{"formula": "rhombohedral PbB2SiO6", "sg": "R-3", "xc": "DFT-HSE06", "average electron effective mass [m_e]": 1.38}
{"formula": "tetragonal KLiMg2As2", "sg": "P4mm", "xc": "DFT-r2SCAN", "average electron effective mass [m_e]": 0.23}
{"formula": "monoclinic InAl4GaN6", "sg": "Cm", "xc": "DFT-r2SCAN", "average electron effective mass [m_e]": 0.28}
{"formula": "rhombohedral LiLuC2O6", "sg": "R-3", "xc": "rMS-RPBEl", "average electron effective mass [m_e]": 1.06}